First-principles data

formula	symmetry	case	functional	remark	result
cubic CaZrF6	Fm-3m	(001) surface, 12.8 Å film	LDA	-	ionization energy 9.37 eV
ordered Si0.5Ge0.5S	C2	-	SevenNet-l3i5 (machine-learned potential)	doubtful: it includes the strain energy of another functional's geometry	excess enthalpy over a mechanical mixture of Imma SiS and Imma GeS 13.21 meV per atom
La3Ru2Sn7	P2/m	Sn_Ru^{×}, 24-atom cell, from the pure elements	r2SCAN	doubtful: it includes the strain energy of another functional's geometry	E_f 2.03 eV
La4Ni3O8	I4/mmm	Ge substituting for Ni (site 1 of 2), 1 in 6	r²SCAN+rVV10	doubtful: the cells may be in different spin or electronic states, so their differences needn't come from the stated change	substitutional energy -0.33 eV
Cs2GeBr6	Fm-3m	(110) surface, 11.3 Å film	r2SCAN	-	calculated smallest direct gap 1.330 eV
ScAu2Zn(110) surface	Fm-3m	6.9 Å film	r2SCAN	-	electronic density of states near the Fermi level (within about 0.2 eV) 0.449 states/eV per atom
YLuHf4C3N3	P2/m	-	r2SCAN	-	formation energy from the elements -1.56 eV atom⁻¹
Cd2HgTe3(010) surface	Cc	13.8 Å film	HSE06	-	average nearest-neighbor distance 2.796 Å; slab thickness d between the centres of the outermost atoms 12.02 Å; shortest interatomic distance 2.771 Å